First-principles data

Crystal & Symmetry & Functional & Remark & Result \\
\hline
C14H12FeN2O6 & No. 15 & r²SCAN+rVV10 shifted to the HSE06 gap & - & refractive index at 589 nm at 29° to the c axis 1.71; index of refraction for b-polarized light (589 nm) 1.82; real part of the refractive index at 589 nm with the electric field 27° off the a axis 2.16 \\
EuO6PdSb & No. 163 & hybrid DFT (HSE06) & - & theoretical Eg (direct) 2.86 eV \\
Cu2GeS2Se2Zn & No. 31 & r²SCAN shifted to the HSE06 gap & - & long-wavelength refractive index 2.76; ε∞ 7.62; 589 nm refractive index 3.08; long-wavelength birefringence 0.055; optical anisotropy Δn (589 nm) 0.189; photon energy hν at the 1 per micron onset of direct absorption 1.60 eV \\
Na4O8VY3 & No. 12 & r²SCAN+U & - & electron effective mass m* 5.40 m_0 \\
Mg2O6RuZn & No. 146 & DFT (r2SCAN) & - & theoretical Eg 0.0 eV \\
La3PTe2 & No. 15 & r²SCAN+rVV10 & - & EFG tensor eigenvalue Vzz for P -0.97 ×10²¹ V/m²; P-site field-gradient asymmetry parameter 0.16 \\
C16H13N3O2 & No. 2 & r²SCAN+rVV10 & - & energy offset between the first and second valence bands 0.01 eV \\
Er2S4Zn & No. 62 & DFT (r2SCAN) & 4f levels left out & energy above the convex hull 13 meV/atom; density ρ 5.37 g/cm^3 \\